Computed values

MgCu2GeTeSe3 in Cm
functional: HSE06
average volume per atom: 24.3 Å³ per atom

SrLi2Te2 in P-3m1
functional: PBEsol
heat of formation: -1.30 eV per atom

CdGeN2 in I-42d
functional: PBEsol+D3(BJ)
calculated lowest direct bandgap: 0.829 eV

MnEuSbF in Pmmn
functional: r2SCAN
wavenumber of the lowest-lying optical phonon at the Brillouin zone centre (negative if imaginary): 68.80 cm^-1

wurtzite CdO in P63mc, +1% uniaxial strain along [1-100]
functional: HSE06
calculated lowest direct bandgap: 0.874 eV
measured: CdO (Fm-3m): smallest direct gap = 2.26 eV (polycrystal, optical, degenerate n-type, annealed at 900 C, Burstein-shifted, photocurrent spectroscopy)

PdTeI2 in P21/m
functional: r2SCAN+D3(BJ)
length of lattice vector a: 7.008 angstrom
b-axis lattice constant: 4.026 angstrom
lattice parameter c: 9.347 angstrom
mass per unit volume: 6.575 g/cm³
mean nearest-neighbour (NN) spacing: 2.787 angstrom
β angle of the conventional unit cell: 110.9 degrees

Ga2BAs3 in I-4m2, under biaxial strain of -1.5% in the (001) plane
functional: GLLB-SC
calculated band gap Eg: 1.04 eV

GaCuTa4 in I422
functional: PBEsol+SOC
remark: doubtful: it includes the strain energy of another functional's geometry
heat of formation: -0.11 eV per atom